DFT results

Pb5Se4Te (R3m), on the lattice of Hg5Se4Te
functional: r²SCANh+SOC
calculated bandgap energy: 0.2 eV

Sc2In2O (R-3m)
functional: PBEsol
minimum optical phonon frequency ω_min at the Γ point (imaginary modes negative): 51.73 1/cm
phonon-limited basal-plane resistivity at room temperature: 12.98 uOhm cm
phonon resistivity ρph parallel to c at room temperature: 47.85 uOhm cm
electron-phonon coupling parameter: 0.389
electron mean free path (EMFP) at room temperature: 8.678 nm

BaSrSnGe (Amm2)
functional: MS-B86bl
ΔEf: -0.7 eV per atom

Hf2ZnN (P63/mmc), at 1.5 GPa
functional: PBEsol
density of states within about 0.2 eV of the Fermi energy: 0.404 states/eV per atom